{"formula": "LaIrSi₃", "sg": "No. 107", "xc": "r2SCAN", "density [g cm⁻³]": 7.60, "decomposition energy ΔEd (compound minus competing phases) [meV per atom]": -60, "cohesive energy [eV atom⁻¹]": 5.91, "density of states at the Fermi level [per eV per atom]": 0.31}
{"formula": "LaNi₂P₂", "sg": "No. 139", "xc": "r2SCAN", "density [g cm⁻³]": 6.60, "decomposition energy ΔEd (compound minus competing phases) [meV per atom]": 14, "cohesive energy [eV atom⁻¹]": 5.06, "density of states at the Fermi level [per eV per atom]": 0.61}
{"formula": "AgCu₆O₈", "sg": "No. 31", "xc": "r2SCAN", "density [g cm⁻³]": 6.13, "decomposition energy ΔEd (compound minus competing phases) [meV per atom]": 53, "cohesive energy [eV atom⁻¹]": 3.86, "density of states at the Fermi level [per eV per atom]": 0.27}
{"formula": "BeTa2Sb2O9", "sg": "C2/c", "xc": "r2SCAN", "density [g cm⁻³]": 7.11, "cohesive energy [eV atom⁻¹]": 6.05}
{"formula": "CdBe₃Se₄", "sg": "No. 33", "xc": "r2SCAN+rVV10", "density [g cm⁻³]": 4.88, "decomposition energy ΔEd (compound minus competing phases) [meV per atom]": 29, "cohesive energy [eV atom⁻¹]": 3.83}
{"formula": "bismuth sulfide (Bi₂S₃)", "sg": "No. 166", "xc": "r2SCAN+rVV10", "density [g cm⁻³]": 6.52, "decomposition energy ΔEd (compound minus competing phases) [meV per atom]": 33, "cohesive energy [eV atom⁻¹]": 3.26, "experiment": "Bi2S3 (Pnma): cohesive energy 1393.7 kJ/mol (298.15 K, enthalpy of atomisation at 298 K); Bi2S3 (orthorhombic, Pnma): density 6.78 g/cm³ (298 K)"}
{"formula": "Cs2Zr3Nb6Sn4C6", "sg": "R-3", "xc": "r2SCAN", "density [g cm⁻³]": 6.20, "decomposition energy ΔEd (compound minus competing phases) [meV per atom]": 113, "cohesive energy [eV atom⁻¹]": 6.07, "density of states at the Fermi level [per eV per atom]": 0.53}
{"formula": "Sr2MgZnSb2F2", "sg": "P-4m2", "xc": "r2SCAN", "density [g cm⁻³]": 5.02, "decomposition energy ΔEd (compound minus competing phases) [meV per atom]": 9, "cohesive energy [eV atom⁻¹]": 3.77}
{"formula": "CoTe₃", "sg": "No. 58", "xc": "r2SCAN+rVV10", "density [g cm⁻³]": 7.62, "decomposition energy ΔEd (compound minus competing phases) [meV per atom]": 27, "cohesive energy [eV atom⁻¹]": 3.24, "density of states at the Fermi level [per eV per atom]": 0.18}
{"formula": "PrRuGe₂", "sg": "No. 63", "xc": "r2SCAN", "density [g cm⁻³]": 7.88, "decomposition energy ΔEd (compound minus competing phases) [meV per atom]": 75, "density of states at the Fermi level [per eV per atom]": 0.61}
{"formula": "TlCa₂W₂ReO₁₂", "sg": "No. 15", "xc": "r2SCAN", "density [g cm⁻³]": 6.59, "decomposition energy ΔEd (compound minus competing phases) [meV per atom]": 22, "cohesive energy [eV atom⁻¹]": 5.99}
{"formula": "BeZnSi₂P₄", "sg": "No. 82", "xc": "r2SCAN+rVV10", "density [g cm⁻³]": 2.99, "decomposition energy ΔEd (compound minus competing phases) [meV per atom]": 10, "cohesive energy [eV atom⁻¹]": 4.09}